Calculated properties

r2SCAN run on BaAgSeF (P4/nmm) finished: formation energy = -2.28 eV/atom
r2SCAN run on scheelite-type dysprosium orthoniobate finished: density = 7.18 g/cm³, energy above competing phases = -115 meV/atom
optB86b-vdW run on dithallium triselenide (C2/c) finished: formation energy = -0.22 eV/atom
r2SCAN run on ZrTa2N (P4/nmm) finished: bulk modulus = 216 GPa
r2SCAN run on Ca2Cu6As5 (I4/mmm) finished: volume = 17.1 Å³/atom
HSE06 run on PdTeIBr (P-1) finished: computed band gap = 0.36 eV
r2SCAN run on Ge3SiO8 (P3_221), (02-21) facet finished: surface energy = 1.43 J/m2
r2SCAN, harmonic run on Zr3RhO (Cmcm) finished: lowest optical phonon at Γ (negative if imaginary) by r2SCAN = 92 cm⁻¹, highest phonon at Γ without the LO shift by r2SCAN = 405 cm⁻¹, lowest phonon among the waves that double the cell (negative if imaginary) by r2SCAN = -30 cm⁻¹, most imaginary phonon (negative, or 0 if there is none) by r2SCAN = -30 cm⁻¹, top of the phonon spectrum by r2SCAN = 405 cm⁻¹